| Formula | Space group | Theory | Result |
|---|---|---|---|
| Li5MoBr8 | Cmmm | HSE06 | computed band gap 3.71 eV |
| Ag3VCl2F6 | C2/m | r2SCAN | energy above hull 0.0 meV/atom; cohesive energy 3.68 eV/atom; density 4.63 g/cm³ |
| Li6OF4 | Cmcm | HSE06 | computed least direct gap 6.29 eV; computed band gap with spin-orbit coupling 6.27 eV |
| Li4CrF6 | P2_1/c | r2SCAN+U | electron density of states mass 22 m_e; effective density of conduction states at 300 K 2.5e+21 per cm³; distance to the next conduction band of its spin 1.33 eV; hole density of states mass 25 m_e; effective density of valence states at 300 K 3.2e+21 per cm³; distance to the next valence band of its spin 0.91 eV |